{"compound": "Ga2AlPSb2", "space_group": "P3m1, No. 156", "system": "+2% biaxial strain in the (10-10) plane", "method": "r²SCAN", "lowest zone-center optical phonon frequency (negative if imaginary) [1/cm]": 48.69}
{"compound": "KLiMgS2", "space_group": "I-4m2, No. 119", "method": "r²SCAN", "ΔH_f [eV per atom]": -1.6}
{"compound": "Ce3Tl3Se2STe3", "space_group": "Cm, No. 8", "method": "PET-OMat-S (machine-learned potential)", "G_VRH [GPa]": 16.52, "VRH Young's modulus [GPa]": 41.57, "Poisson's ratio from the Hill-averaged bulk and shear moduli": 0.258, "polycrystalline P-wave velocity [km/s]": 2.802, "aggregate shear-wave velocity V_S [km/s]": 1.600, "Debye temperature from elastic wave velocities [K]": 162.7}
{"compound": "Ta4NiCo", "space_group": "I422, No. 97", "system": "+1% uniaxial strain along [001]", "method": "HSE", "volume per atom [Å³ per atom]": 15}
{"compound": "Cd4HgS3Te2", "space_group": "R3m, No. 160", "system": "+2.25% shear strain between [11-20] and [1-100]", "method": "HISS", "theoretical E_g [eV]": 0.6}
{"compound": "CdHe2HfF6", "space_group": "Fm-3m, No. 225", "system": "on the lattice of CdHe2TiF6", "method": "DSH", "theoretical E_g [eV]": 13.1}
{"compound": "TiRhCuGa", "space_group": "F-43m, No. 216", "method": "revTPSS", "volume per atom [Å³ per atom]": 14}
{"compound": "Pb2SnBr6", "space_group": "R-3m, No. 166", "method": "r²SCAN+rVV10", "volume per atom [Å³ per atom]": 35}